Task: estimate the r2SCAN + spin-orbit coupling result for ScAlF6 (space group No. 225).
Answer: conduction-band spin-splitting coefficient α 0.00 eV Å